DFT results

[r2SCAN] Nb₄W₂Mo₃ (space group I4/mmm), slab: large (remark: +3.22 eV on another face): E_ads(C) − E_ads(O) (r2SCAN) = 2.57 eV
[r2SCAN] Ca7Rh20B14 (space group Fmmm) (remark: +3.85 eV and +4.01 eV on other faces): E_ads(C) − E_ads(O) (r2SCAN) = 3.231 eV
[r2SCAN] Th3Ni3As4 (space group I-43d) (remark: +5.25 eV on another face): E_ads(C) − E_ads(O) (r2SCAN) = 4.80 eV